DFT-LDA gives Sn2Tl3CsCl12 [P-4m2] (remark: doubtful: it includes the strain energy of another functional's geometry) an excess enthalpy over a mechanical mixture of Fm-3m Tl2SnCl6 and Fm-3m Cs2SnCl6 of 3.283 meV atom⁻¹.